reaction N2* → 2 N* on Si-terminated TiSi(210) (axes b < c < a); rev-vdW-DF2; nitrogen–nitrogen distance in the transition structure (bond being broken) 1.79 Å; magnitude of the imaginary frequency at the transition state in the rigid-slab approximation 581 cm⁻¹; q$_{Bader}$(ads) at the TS -2.44 e; ΔE$_{ZPE}$‡ for the forward reaction -0.06 eV
dissociation of adsorbed N$_{2}$ into 2 adsorbed N atoms on Rh(111) at a F precoverage of 11.9 nm⁻², lateral cell area: 1.01 nm²; rev-vdW-DF2 (remark: the layer rearranges into a higher form than its reference, and a lower one may exist); nitrogen–nitrogen distance in the transition structure (bond being broken) 1.84 Å; magnitude of the imaginary frequency at the transition state in the rigid-slab approximation 492 cm⁻¹; q$_{Bader}$(ads) at the TS -0.77 e; ΔE$_{ZPE}$‡ for the forward reaction -0.07 eV